Calculations on an In atom (with a share of the trapped electrons; neighbours O at 2.15, 2.27 and 2.28 Å; nearest metal In at 3.06 Å; 2.64 Å from the defect) at interstitial H (charge -1; as a hydroxyl; nearest metals Ga at 2.3 Å, Zn at 2.4 Å, In at 2.6 Å, Zn at 2.9 Å and In at 3.0 Å) in amorphous InGaZnO4 with a low mass density of 4.75 g cm⁻³ with r²SCAN ΔSCF (remark: not checked against measurements; a learned potential made the glass; metals trap two of the electrons, and in HSE06 such forms are almost never as stable as charge +1; without the cell's charged background, about 0.2 eV higher per unit of positive charge) yield a ΔE_B(In 3d) with respect to the pristine-film In average of -0.61 eV.